Computed values

- face-centered cubic Pt(111) on an orthorhombic Na₂PtO₂(011) substrate: r2SCAN+rVV10 (remark: this method failed a lab check: work of separation) interfacial work of separation 1.14 J m-2
- hexagonal perovskite Ba₅Nb₄O₁₅(0001) on a hexagonal WSe₂(0001) substrate: r2SCAN+rVV10 interfacial work of separation 0.387 J m-2, shortest nearest-neighbour distance across the interface 3.40 angstrom, potential step due to the interface dipole -0.527 eV